Computed values

DFT (PBEsol) predicts that Na2MgSn (P63/mmc, #194) ((0001) biaxial strain, ε = -1.5%) has a strain normal to the (0001) plane of 0.501 %.
DFT (PBEsol) predicts that ScInN2 (R-3m, #166) (under uniaxial strain of +0.8% in the [0001] direction) has a lattice constant a of 3.247 Å, a lattice constant c of 15.69 Å, a density of 6.530 g/cm³, a mean distance to the nearest neighbour of 2.267 Å, a shortest distance from Sc to its first shell of neighbours of 2.248 Å and a longest distance from Sc to its first shell of neighbours of 2.248 Å.
DFT (PBEsol) predicts that NaPt3C (P6/mmm) has a density of states within about 0.2 eV of the Fermi level of 0.207 states/eV per atom.
r2SCAN meta-GGA predicts that Sn3SiO8 (R-3, #148) (under uniaxial strain of +3% in the [11-20] direction) has an energy relative to the unstrained cell of 9.076 meV/atom and a uniaxial stress, positive in tension of 9.682 GPa.
DFT-LDA gives silver tantalate (R-3c, #167) (under uniaxial strain of +1.5% in the [1-100] direction) (remark: doubtful) a hole mass (harmonic mean over directions) of 1.770 m_e.
DFT (PBE) gives ScGaN2 (C2/m) a density of 5.511 g/cm³, a mean distance to the nearest neighbour of 2.155 Å, a lattice constant a of 10.33 Å, a lattice constant b of 3.120 Å, a lattice constant c of 5.400 Å and a β of the conventional cell of 98.90 °.
r2SCAN meta-GGA gives In3P2As (P3m1) a bulk modulus of 65 GPa.
WC predicts that Cd2PdIn (F-43m, #216) (constrained to the Mg2PdIn lattice) has a calculated band gap of 0.0 eV.